DFT results

| Compound | Symmetry | System | Method | Remark | a_iso(²⁷Al) [MHz] | Axial part b of the aluminum-27 hyperfine interaction (A∥ = A_iso + 2b) [MHz] |
|---|---|---|---|---|---|---|
| α-Al2O3 | R-3c | Si on Al's site next to Zn on Al's site, charge +1, spin 1/2, about C1 symmetry, nucleus: Al with 6 O at 1.85 to 1.97 Å, 1.86 Å from the atom with the most spin | PBEsol on HSE06 geometries | the isotropic part lacks core polarization | -8.41 | -0.44 |
| wurtzite AlN | P63mc | B on Al's site next to a vacancy of N, charge 0, spin 1/2, about Cs symmetry, nucleus: Al with 3 N at 1.90 to 1.92 Å, 3.34 Å from the atom with the most spin, mean of 2 alike | r2SCAN on HSE06 geometries | the isotropic part lacks core polarization | 3.17 | 3.14 |